Computed values

Q: What does r²SCAN give for the (111) surface of Y2CoGe4 in Amm2 (no spin)?
A: The surface energy γ is 1.24 J/m².

Q: What does B3LYP give for cubic Au32TeS15 in No. 215?
A: The computed band gap with SOC is 2.90 eV, the mass density is 8.91 g/cc and the decomposition energy (negative if stable) is 5 meV per atom.

Q: What does r²SCAN give for the orthorhombic SnRh2As (011) surface in No. 31?
A: The surface energy γ is 1.34 J/m².

Task: estimate the r2SCAN+rVV10 result for the tetragonal Ga2ZnSiSb4 (102) surface in No. 121.
Answer: E_vac − E_CBM (semilocal DFT) 4.04 eV and ionization potential (semilocal DFT) 4.70 eV

Q: What does GGA-PBEsol give for monoclinic Sr3MgZr4As8O32 in No. 8?
A: The heat of formation is -2.17 eV/atom.

Q: What does the study of doping limits (r2SCAN+rVV10, against HSE06's band edges) give for cubic gallium arsenide?
A: The n-type doping limit (E_CBM − EF) is -0.22 eV, the lowest Fermi level attainable by p-type doping, referenced to the VBM is -0.94 eV and the lesser of the p-type doping limit above EV and the n-type doping limit below EC is -0.94 eV.

Q: What does the study of adsorption in HSE06+D4 (starting from r2SCAN's structures) give for the tetragonal Al2AsP (112) surface in No. 115 (remark: at this coverage)?
A: The energy change on hydrogen adsorption using the HSE06 hybrid functional with Grimme's D4 dispersion is 0.66 eV.

Task: estimate the r²SCAN result for ErCrO3 in Pnma.
Answer: heat of formation -3.26 eV/atom

Task: estimate the the study of adsorption in HSE06+D4 (starting from r2SCAN's structures) result for the orthorhombic MoNb2Ti3B4 (122) surface in No. 38.
Answer: ΔE_ads(CO) at the HSE06-D4 level -3.188 eV

In experiments on SnSe (Pnma), the shear modulus is 16 GPa (α) and the Young's modulus is 26.4 GPa (ultrasonic pulse echo).
Task: estimate the r2SCAN+rVV10 result for orthorhombic tin selenide in No. 62.
Answer: elastic shear modulus 20 GPa and Young's modulus E 48 GPa

Task: estimate the evGW0 from r2SCAN result for BaSeO4 in Pnma.
Answer: smallest direct gap from eigenvalue self-consistent GW0 7.95 eV

Task: estimate the r2SCAN+rVV10 result for Mg2CdTeSe2 in Cmc21.
Answer: computed direct band gap 2.43 eV

Q: What does r²SCAN give for ZnIn2GeN4 in Pc?
A: The elastic shear modulus is 74 GPa and the Young's modulus E is 193 GPa.

Task: estimate the r²SCAN result for the orthorhombic BeTa4B3 (104) surface in No. 38.
Answer: surface energy γ 3.64 J/m²

Task: estimate the r²SCAN result for the C11b Ni2Ta (001) surface (NM calculation).
Answer: electron work function 5.12 eV

Q: What does r²SCAN give for orthorhombic Ti4ErN6 in No. 63?
A: The bulk modulus K is 242 GPa.

Q: What does r2SCAN+U give for SrMn2(PO4)2 in P-1?
A: The highest magnetic moment on any atom is 4.22 μ_B, the μ_0M_s is 0.00 T and the energy change from FM to the most stable non-FM ordering is -10 meV per magnetic atom.

Q: What does r²SCAN give for triclinic Cu7Pt4 in No. 2?
A: The C adsorption energy (r2SCAN) is 2.631 eV, the ΔE_CH3* (r2SCAN) is 0.42 eV and the E_ads(C) − E_ads(CH3) (r²SCAN) is 2.21 eV.

Task: estimate the r2SCAN+rVV10 result for the (001) surface of Sc4Ga2O in I4/mmm.
Answer: electron work function 3.46 eV

Q: What does r²SCAN give for rhombohedral Al6NiLa2Si4 in No. 166?
A: The heat of formation is -0.48 eV/atom.

Q: What does r²SCAN give for the tetragonal AlGaHgS4 (100) surface in No. 82?
A: The surface energy γ is 0.53 J/m².

Task: estimate the r2SCAN+rVV10 result for tetragonal Ga8In7TiSb16 in No. 121.
Answer: elastic shear modulus 25 GPa and Young's modulus E 64 GPa

Task: estimate the r²SCAN result for the tetragonal iron trialuminide (212) surface in No. 136 (NM calculation) (remark: may be polar).
Answer: surface energy γ 1.96 J/m²

Task: estimate the r²SCAN result for the rhombohedral Cd3Au2 (01-18) surface in No. 166.
Answer: surface energy γ 0.64 J/m²

Q: What does GGA-PBEsol give for monoclinic Cr2V2C3 in No. 12?
A: The heat of formation is -0.39 eV/atom.

Task: estimate the r2SCAN+rVV10 result for the rhombohedral Mg7Ba2 (10-10) surface in No. 166.
Answer: surface energy γ 0.68 J/m²

Q: What does the study of adsorption in HSE06 (starting from r2SCAN's structures) give for the rhombohedral magnesium zirconate (0001) surface in No. 148?
A: The HSE06 ΔE_ads(F) is 2.023 eV.

Q: What does r²SCAN give for Sc4NiTe in P21/m (remark: the magnetic order is undecided)?
A: The net magnetization is 0.00 μB per atom.

Q: What does r²SCAN give for cubic Tb16LiP15 in No. 229?
A: The volume per atom is 23.2 Å3/atom.

Task: estimate the r²SCAN result for Hg2Ir2O7 in Fd-3m.
Answer: heat of formation -0.71 eV/atom

Task: estimate the r²SCAN result for rhombohedral Zr2HfUN4 in No. 160.
Answer: heat of formation -1.86 eV/atom

Task: estimate the the Wannier-Mott model (on r2SCAN's masses and permittivity) result for orthorhombic Al4InSb5 in No. 44 (remark: by the Wannier-Mott model).
Answer: computed binding energy of the exciton associated with the optical gap 0.02 eV